{"formula": "a 2-atom Fe cluster on monolayer h-BN", "case": "unreacted with the surface", "xc": "HSE06+D3(BJ)//r2SCAN+rVV10", "remark": "the same calculation in r2SCAN+rVV10 missed its lab check", "E(heaped or upright) − E(flat-lying) [eV]": -0.19}
{"formula": "beta-gallium sesquioxide", "case": "Zr substituting for Ga paired with Be substituting for Ga, charge +1, spin 1/2, on the Ga site with 4 O at a mean 1.84 Å and the Ga site with 6 O at a mean 2.00 Å, about C1 symmetry, nucleus: O with 1 Be at 1.87 Å and 2 Ga at 2.11 Å, with the most spin", "xc": "HSE", "¹⁷O A_iso [MHz]": -52.6, "uniaxial hyperfine constant b of the oxygen-17 nucleus (A∥ = a + 2b) [MHz]": -133, "nuclear quadrupole coupling constant of ¹⁷O [MHz]": -14.2, "EFG asymmetry parameter η": 0.08, "∫(ρ↑ − ρ↓) dV over the atom's Voronoi cell [electrons]": 0.914, "s-projected spin magnetization within the atom's PAW sphere [electrons]": 0.013}
{"formula": "hydrogen-terminated silicon (100) in the 2×1 reconstruction (one H at each end of every dimer)", "case": "one impact of a neutral 25 eV Kr atom, normal incidence aimed 1.92 Å from one Si and 0.14 Å from another, these lying 1.2 Å and 2.5 Å below the top respectively, slab at 0 K, at F_max on the projectile", "xc": "r2SCAN molecular dynamics", "remark": "one trajectory, not a mean", "total force on the impinging particle [eV/Å]": 14.2, "projectile–Si nearest-neighbor distance [Å]": 1.88, "projectile kinetic energy Ek [eV]": 9.64}
{"formula": "H₂* on Al/Co-terminated CoAl(110) precovered with 3.3 N(CH₃)₂/nm²", "case": "surface cell area 0.91 nm²", "xc": "RPBE//rev-vdW-DF2", "remark": "the same calculation in rev-vdW-DF2 missed its lab check on clean surfaces", "ΔE_ads (negative for stable adsorption) [eV]": 0.01}
{"formula": "the transition state of the gas-phase protolysis WO(NH2)2F2 + NH3 → WO(NH2)3F + HF", "case": "singlet path", "xc": "ωB97X-D3(BJ)", "imag. freq. (abs. value) [1/cm]": 72, "Hirshfeld charge of the first reactant fragment [e]": -0.06}
{"formula": "gaseous Co(SiCl3)(CO)4", "case": "name: tetracarbonyl(trichlorosilyl)cobalt", "xc": "G0W0@ωB97X-D3(BJ)//ωB97X-D3(BJ)", "remark": "not checked against measurements", "binding energy of occupied level 19, counted from the highest, with levels of like energy grouped [eV]": 25.1, "binding energy of occupied level 20, counted from the highest, with levels of like energy grouped [eV]": 26.2, "binding energy of occupied level 21, counted from the highest, with levels of like energy grouped [eV]": 35.5}
{"formula": "Ge (germanium)", "case": "Mn at an interstitial site, at the measured lattice, charge +1, spin 2, about C3v symmetry, nucleus: Ge with 4 Ge at 2.45 to 2.51 Å and 1 Mn at 2.86 Å, 2.86 Å from the atom with the most spin, mean of 3 alike", "xc": "r2SCAN on HSE06 geometries", "∫(ρ↑ − ρ↓) dV over the atom's Voronoi cell [electrons]": 0.021}
{"formula": "the aqueous cleavage of the B-O bond of BF2-OSi(OH)3 (a cluster model of borosilicate glass) by F⁻", "case": "3 further explicit waters, etchant at 1 mol/L, associative path", "xc": "ωB97M-V/SMD//B3LYP-D4", "remark": "this method missed its lab check; the vibrations don't confirm a saddle", "electronic energy of the second transition state relative to the separated reactants (B-F forms, B-O breaks and H transfer) [kJ/mol]": -49.2}
{"formula": "HfZrO₄ (hafnium zirconate)", "sg": "Pc", "case": "Y substituting for Hf paired with Mg substituting for Hf, polar orthorhombic phase, Hf and Zr in alternate (001) planes, charge 0, spin 1/2, about C1 symmetry, nucleus: Zr with 7 O at 2.06 to 2.27 Å, 2.1 Å from the atom with the most spin", "xc": "HSE", "remark": "a lower, rearranged state exists; the isotropic part is numerically unsure by about 3 MHz; the isotropic part lacks core polarization", "⁹¹Zr isotropic hyperfine coupling constant [MHz]": 9.09}
{"formula": "O vacancy near the interface of Hf₀.₅Zr₀.₅O₂/SiO₂ on Si(001)", "case": "3.6 Å into the amorphous Hf0.5Zr0.5O2 from interface 2, the first interface of SiO2 with Hf0.5Zr0.5O2, at a site bonded to 1 Hf + 3 Zr", "xc": "r²SCAN", "remark": "one site in one model; one charge is only metastable; the glass itself may hold the carrier; the defect moves or rebonds away from this site; not converged with the cell's size; a lower structure may be missing; the same calculation in HSE06 missed its lab check", "Et − Ev (+2/0), Si [eV]": 0.82}
{"formula": "o-hafnium(IV) oxide", "sg": "Pca2₁", "case": "native O interstitial paired with a native O interstitial, charge -1, spin 1/2, about C1 symmetry, nucleus: O with 3 Hf at 2.04 to 2.17 Å, 2.51 Å from the atom with the most spin", "xc": "HSE", "remark": "this charge is never the stable one; the electron may be partly the host's own", "¹⁷O A_iso [MHz]": -6.78, "uniaxial hyperfine constant b of the oxygen-17 nucleus (A∥ = a + 2b) [MHz]": -5.61, "nuclear quadrupole coupling constant of ¹⁷O [MHz]": 1.89, "EFG asymmetry parameter η": 0.58, "∫(ρ↑ − ρ↓) dV over the atom's Voronoi cell [electrons]": 0.030, "s-projected spin magnetization within the atom's PAW sphere [electrons]": 0.001}
{"formula": "GaN (gallium mononitride)", "case": "P substituting for N paired with Fe substituting for Ga, charge +1, spin 2, about C3v symmetry, nucleus: Ga with 4 N at 1.94 to 1.96 Å, 3.24 Å from the atom with the most spin, mean of 6 alike", "xc": "DD-PBE0 on HSE06 geometries", "remark": "may be spin-contaminated; the isotropic part lacks core polarization", "Fermi contact term for ⁶⁹Ga [MHz]": 10.9, "Ga-69 dipolar hyperfine constant A_dip (A∥ = A_iso + 2A_dip) [MHz]": 1.55}
{"formula": "ZnTe (F-43m) at a substitutional Al doping level of 5.6×10²⁰ cm⁻³ (Zn-site dopant fraction x = 3.12%)", "case": "neutral dopant in a periodic supercell, lattice parameters fixed at undoped r2SCAN+rVV10 values, -43m site symmetry", "xc": "r²SCAN", "remark": "not checked against measurements", "mean Al nearest-neighbour bond length [Å]": 2.646, "magnitude of the Al off-centring from the lattice site [Å]": 0.00, "average bond length of the replaced host atom before doping [Å]": 2.633}
{"formula": "the gas-phase ion-pair formation e⁻ + TiCl(NMe2) → TiCl⁻ + NMe2⁺ (rearranged) + e⁻", "xc": "CCSD(T)//ωB97X-D3(BJ)", "remark": "not checked against measurements", "thermodynamic threshold energy at 0 K [eV]": 8.28}
{"formula": "bare (100)-oriented copper surface", "case": "ordered monolayer of the amine C10H6F17N (R-NH2 → RNH2*, R = 1H,1H,2H,2H-perfluorodecyl), coverage 3.16 molecules nm⁻², 1 per surface cell", "xc": "r2SCAN+rVV10 on rev-vdW-DF2 geometries", "remark": "not checked against measurements", "ΔE_rxn per molecule (vs uncoated surface + gas, negative if favourable) [eV]": -1.82, "work function Φ of the uncoated substrate [eV]": 4.66}
{"formula": "amorphous In-Ga-Zn-O (In:Ga:Zn = 5:1:6)", "case": "O atom (bonded to 4 Zn at 1.89 to 2.04 Å), melt-quench model no. 7, without defects", "xc": "LAK on r2SCAN geometries", "remark": "such values missed their lab check; a learned potential made the glass", "¹⁷O NMR quadrupolar coupling parameter C_Q [MHz]": 1.62}